GGA-PBEsol gives AlIn₃C₂O₂ (space group P3m1, no. 156) (remark: doubtful: the cell and its end members may not have kept one structure) an enthalpy of mixing ΔH_mix from the P3m1 end members In₂CO and Al₂CO of 129.1 meV atom⁻¹. GGA-PBE predicts that Al₃InC₂O₂ (space group P3m1, no. 156) (remark: doubtful: it includes the strain energy of another functional's geometry) has an enthalpy of mixing ΔH_mix from the P3m1 end members In₂CO and Al₂CO of 94.32 meV atom⁻¹.